[NbO(OH)3(H2O)2](aq) (distorted O_h, singlet) → [NbO(OH)3(H2O)](aq) (TBP, singlet), balanced by liquid water by LC-ωPBE-D3(BJ)/SMD//B3LYP-D4 with no outer waters (remark: not checked against measurements) -> standard Gibbs energy change at 25 °C -3.2 kJ/mol
aqueous conversion of [Al(C2H4NO2)(OH)(H2O)3]⁺ (octahedral, singlet, ligand bound by 1 amine N and 1 carboxyl O) to [Al(C2H5NO2)(OH)2(H2O)3]⁺ (octahedral, singlet, ligand bound by 1 carboxyl O, protonated at amine N), balanced by liquid water; ligand, in any protonation state: glycinate by ωB97M-V/SMD//B3LYP-D4 with no outer waters (remark: not checked against measurements) -> standard Gibbs energy change at 25 °C 23.9 kJ/mol
aqueous conversion of [Fe(H2NSO3)(H2O)5]²⁺ (octahedral, sextet, ligand bound by 1 sulfuryl O) to [Fe(H3NSO3)(OH)(H2O)4]²⁺ (octahedral, sextet, ligand bound by 1 sulfuryl O, protonated at amide N), balanced by liquid water; ligand, in any protonation state: sulfamate by ωB97M-V/SMD//B3LYP-D4 with 12 explicit outer waters and a learned potential's vibrations (remark: not checked against measurements; unsure by about 10 kJ/mol) -> standard Gibbs energy change at 25 °C 33.0 kJ/mol
aqueous conversion of [Hg(SO4)(H2O)5] (octahedral, singlet, ligand bound by 1 sulfuryl O) to [Hg(SO4)(H2O)4] (trigonal bipyramidal, singlet, ligand bound by 1 sulfuryl O), balanced by liquid water; ligand, in any protonation state: sulfate by PBE0-D3(BJ)/SMD//B3LYP-D4 with no outer waters (remark: not checked against measurements) -> standard Gibbs energy change at 25 °C 0.1 kJ/mol
aqueous conversion of [Bi(NH3)(H2O)7]³⁺ (dodecahedral, singlet) to [Bi(NH3)(H2O)5]³⁺ (pentagonal pyramidal, singlet), balanced by liquid water by PBE0-D3(BJ)/SMD//B3LYP-D4 with no outer waters (remark: not checked against measurements) -> standard Gibbs energy change at 25 °C 12.8 kJ/mol
aqueous conversion of [Cu(C5H7O2)(OH)]⁻ (T-shaped, singlet, ligand bound by 2 carbonyl O) to [Cu(C5H7O2)(OH)]⁻ (linear, singlet, ligand bound by 1 C), ligand, in any protonation state: acetylacetonate by ωB97M-V/SMD//B3LYP-D4 with no outer waters (remark: not checked against measurements) -> standard Gibbs energy change at 25 °C 0.7 kJ/mol
aqueous conversion of [In(C3H4N2)(H2O)5]³⁺ (octahedral, singlet, ligand bound by 1 ring N, protonated at ring N) to [In(C3H4N2)(H2O)7]³⁺ (dodecahedral, singlet, ligand bound by 1 ring N, protonated at ring N), balanced by liquid water; ligand, in any protonation state: imidazole by r²SCAN-D4/SMD//B3LYP-D4 with no outer waters (remark: not checked against measurements) -> standard Gibbs energy change at 25 °C 29.0 kJ/mol
aqueous conversion of [SiO(C2H2O3)(OH)2]²⁻ (tetrahedral, singlet, ligand bound by 1 alcohol O) to [Si(C2H2O3)(OH)4]²⁻ (trigonal bipyramidal, singlet, ligand bound by 1 alcohol O), balanced by liquid water; ligand, in any protonation state: glycolate by ωB97M-V/SMD//B3LYP-D4 with 12 explicit outer waters and a learned potential's vibrations (remark: not checked against measurements; unsure by about 10 kJ/mol) -> standard Gibbs energy change at 25 °C 30.0 kJ/mol
aqueous conversion of [Ag(C6H5N3)(H2O)3]⁺ (roughly tetrahedral, singlet, ligand bound by 1 ring N, protonated at ring N) to [Ag(C6H5N3)(H2O)]⁺ (linear, singlet, ligand bound by 1 ring N, protonated at ring N), balanced by liquid water; ligand, in any protonation state: benzotriazole by LC-ωPBE-D3(BJ)/SMD//B3LYP-D4 with no outer waters (remark: not checked against measurements; a structure keeps a stray imaginary mode) -> standard Gibbs energy change at 25 °C -35.1 kJ/mol
aqueous conversion of [Ni(C3H6NO3)(H2O)4]⁺ (octahedral, triplet, ligand bound by 1 amine N and 1 carboxyl O, protonated at alcohol O) to [Ni(C3H6NO3)(H2O)3]⁺ (octahedral, triplet, ligand bound by 1 alcohol OH, 1 amine N and 1 carboxyl O, protonated at coordinated alcohol O), balanced by liquid water; ligand, in any protonation state: L-serinate by ωB97M-V/SMD//B3LYP-D4 with no outer waters (remark: not checked against measurements) -> standard Gibbs energy change at 25 °C -2.5 kJ/mol
the aqueous conversion of [RuF(OH)4(H2O)]⁻ (octahedral, triplet) to [RuF(OH)4]⁻ (trigonal bipyramidal, singlet), balanced by liquid water by PBE0-D3(BJ)/SMD//B3LYP-D4 with no outer waters (remark: not checked against measurements) -> standard Gibbs energy change at 25 °C 19.0 kJ/mol
the aqueous conversion of [V(OH)2(H2O)4]⁺ (octahedral, triplet) to [V(OH)2(H2O)3]⁺ (trigonal bipyramidal, triplet), balanced by liquid water by LC-ωPBE-D3(BJ)/SMD//B3LYP-D4 with no outer waters (remark: not checked against measurements) -> standard Gibbs energy change at 25 °C 0.6 kJ/mol